Calculated properties

Within PBE+D3(BJ), neutral V_Hf in HfZrSSe3 in P3m1 (periodic cell with 24 atoms) (remark: doubtful: the moment doesn't fit the electron count, so bands are partly filled on this k-mesh) is found to have a total spin moment ms of the cell of 2.152 Bohr magnetons and a largest on-site spin moment of 0.156 Bohr magnetons.
Neutral V_C (site 1 of 6) in ordered Sn0.5Si0.5C in P3m1 (periodic cell with 36 atoms) was studied in PBEsol (remark: doubtful: the moment doesn't fit the electron count, so bands are partly filled on this k-mesh), where its total spin moment ms of the cell equals 1.631 Bohr magnetons and its largest on-site spin moment equals 0.158 Bohr magnetons.
Zn_Al in BaAlSiH in P3m1 (biaxially strained by +0.5% in the ordered crystal's own (0001) plane, 1 out of 9) was studied in HSE06 (remark: doubtful), where its total spin moment ms of the cell equals 1 Bohr magnetons.
A neutral Al vacancy (site 1 of 3) in Ga4Al3As7 in Cm (42-atom cell) was studied in PBEsol+D3(BJ) (remark: doubtful), where its total spin moment ms of the cell equals 0.003 Bohr magnetons and its largest on-site spin moment equals 0.000 Bohr magnetons.
Neutral V_Cd in defect chalcopyrite cadmium gallium telluride (periodic cell with 35 atoms) was studied in PBE+D3(BJ) (remark: doubtful), where its total spin moment ms of the cell equals 0.247 Bohr magnetons and its largest on-site spin moment equals 0.053 Bohr magnetons.
Within PBEsol, Re substituting for Os in SrCaOsH6 in F-43m (1 in 4) is found to have a total spin moment ms of the cell of 0.999 Bohr magnetons and a largest on-site spin moment of 0.793 Bohr magnetons.
Within HSE06, N substituting for C (next to 2 Mn and 4 Nb) in NbMnC in Pnc2 (1 in 8) is found to have a total spin moment ms of the cell of 21.46 Bohr magnetons and a largest on-site spin moment of 3.118 Bohr magnetons.
Within LAK, In_Si in Mg2SnSiN4 in I-4 (on 1 of 4 sublattice sites) is found to have a total spin moment ms of the cell of 1 Bohr magnetons and a largest on-site spin moment of 0.137 Bohr magnetons.
Within LDA, neutral V_Al (site 3 of 3) in aluminum oxide (Al2O3) in R-3 (periodic cell with 40 atoms) is found to have a total spin moment ms of the cell of 3 Bohr magnetons and a largest on-site spin moment of 0.602 Bohr magnetons.
Sb_Zn (site 2 of 2) in ordered Cd0.5Zn0.5Te in P1 (on 1 of 8 sublattice sites) was studied in r2SCAN+rVV10, where its total spin moment ms of the cell equals 1 Bohr magnetons and its largest on-site spin moment equals 0.324 Bohr magnetons.
Within LDA, neutral V_As (next to 1 Al and 3 Ga) in Ga2AlAs3 in Cm (periodic cell with 30 atoms) (remark: doubtful: the moment doesn't fit the electron count, so bands are partly filled on this k-mesh) is found to have a total spin moment ms of the cell of 0.554 Bohr magnetons and a largest on-site spin moment of 0.157 Bohr magnetons.
Neutral Te_Bi in a sheet of BiSbTe3 (periodic cell with 35 atoms) was studied in LDA (remark: doubtful), where its total spin moment ms of the cell equals 0.001 Bohr magnetons and its largest on-site spin moment equals 0.000 Bohr magnetons.
P_O in anatase-type stannic oxide (on 1 of 20 sublattice sites) was studied in PBE, where its total spin moment ms of the cell equals 1 Bohr magnetons and its largest on-site spin moment equals 0.386 Bohr magnetons.
A neutral Ga vacancy (site 3 of 3) in In2Ga3AlN6 in Cm (24-atom cell) was studied in PBEsol, where its total spin moment ms of the cell equals 2.932 Bohr magnetons and its largest on-site spin moment equals 0.486 Bohr magnetons.
Within PBEsol, neutral V_In in Cu2InGaO4 in P-3m1 (periodic cell with 32 atoms) is found to have a total spin moment ms of the cell of 2.999 Bohr magnetons and a largest on-site spin moment of 0.223 Bohr magnetons.
A neutral Mg interstitial in rock-salt MgS in Fm-3m (54-atom cell) was studied in PBE+D3(BJ) (remark: doubtful: the moment doesn't fit the electron count, so bands are partly filled on this k-mesh), where its total spin moment ms of the cell equals 1.249 Bohr magnetons and its largest on-site spin moment equals 0.036 Bohr magnetons.
Neutral V_Zn in zinc(II) oxide (ZnO) in P3m1 (periodic cell with 36 atoms) was studied in LDA (remark: doubtful: the moment doesn't fit the electron count, so bands are partly filled on this k-mesh), where its total spin moment ms of the cell equals 1.068 Bohr magnetons and its largest on-site spin moment equals 0.122 Bohr magnetons.
Within AM05, neutral V_Bi (site 3 of 3) in a sheet of Bi3SbS6 (periodic cell with 30 atoms) (remark: doubtful: the moment doesn't fit the electron count, so bands are partly filled on this k-mesh) is found to have a total spin moment ms of the cell of 0.658 Bohr magnetons and a largest on-site spin moment of 0.108 Bohr magnetons.
Within PBE+D3(BJ), neutral H_i in phenacite-type germanium(IV) nitride (periodic cell with 28 atoms) (remark: doubtful) is found to have a total spin moment ms of the cell of 0.166 Bohr magnetons and a largest on-site spin moment of 0.006 Bohr magnetons.
Within PBE, Cl_O (site 3 of 6) in ordered W0.5Mo0.5O3 in Pc (Cl doping level: 8.33%) (remark: doubtful: the moment doesn't fit the electron count, so bands are partly filled on this k-mesh) is found to have a total spin moment ms of the cell of 0.520 Bohr magnetons and a largest on-site spin moment of 0.156 Bohr magnetons.
Within PBE, P_Si (next to 4 Si) in ordered Sn0.25Si0.75 in P-3m1 (on 1 of 24 sublattice sites) (remark: doubtful) is found to have a total spin moment ms of the cell of 0.121 Bohr magnetons and a largest on-site spin moment of 0.025 Bohr magnetons.
Within LDA, a neutral Rb vacancy (8-fold site) in Rb3TaO8 in I-42m (24-atom cell) is found to have a total spin moment ms of the cell of 0.999 Bohr magnetons and a largest on-site spin moment of 0.091 Bohr magnetons.
As substituting for S (site 2 of 4) in HfSn3S8 in P2/m (12.5% As) was studied in HSE06 (remark: doubtful), where its total spin moment ms of the cell equals 0.333 Bohr magnetons and its largest on-site spin moment equals 0.118 Bohr magnetons.
Within PBE, neutral V_N (site 1 of 8) in ordered Ge0.5Si2.5N4 in Pm (periodic cell with 28 atoms) is found to have a total spin moment ms of the cell of 0.957 Bohr magnetons and a largest on-site spin moment of 0.133 Bohr magnetons.
Neutral V_Bi in potassium hexafluorobismuthate (KBiF6) in Ia-3 (periodic cell with 32 atoms) was studied in PBE+D3(BJ), where its total spin moment ms of the cell equals 5 Bohr magnetons and its largest on-site spin moment equals 0.754 Bohr magnetons.
Neutral Zn_Mn in MnZnS2 in Cm (periodic cell with 32 atoms) was studied in r²SCAN, where its total spin moment ms of the cell equals 5 Bohr magnetons and its largest on-site spin moment equals 4.126 Bohr magnetons.
Within PBE, neutral V_Ge in Ge2SiN4 in I-42d (periodic cell with 28 atoms) is found to have a total spin moment ms of the cell of 4 Bohr magnetons and a largest on-site spin moment of 0.463 Bohr magnetons.
P substituting for S (next to 1 Zn) in Y4MgZnS8 in F-43m (12.5% P) was studied in PBEsol, where its total spin moment ms of the cell equals 0.938 Bohr magnetons and its largest on-site spin moment equals 0.271 Bohr magnetons.
Sn substituting for V in tetragonal LaVO4 in I41/amd (1 in 6) was studied in LDA (remark: doubtful), where its total spin moment ms of the cell equals 0.999 Bohr magnetons.
Within r²SCAN, In_Si (site 2 of 2) in silicon carbide (SiC) in Cmc21 (25% In doping, +2% biaxial strain in the (11-20) plane) (remark: doubtful) is found to have a total spin moment ms of the cell of 0.347 Bohr magnetons and a largest on-site spin moment of 0.170 Bohr magnetons.
Sb_Cd in a sheet of cadmium(II) chloride (CdCl2) (Sb doping level: 25%) was studied in r²SCAN, where its total spin moment ms of the cell equals 1 Bohr magnetons and its largest on-site spin moment equals 0.394 Bohr magnetons.
S_P (next to 4 Ga) in InGa2P2As in P3m1 (on 1 of 8 sublattice sites) was studied in LDA (remark: doubtful), where its total spin moment ms of the cell equals 0.002 Bohr magnetons and its largest on-site spin moment equals 0.000 Bohr magnetons.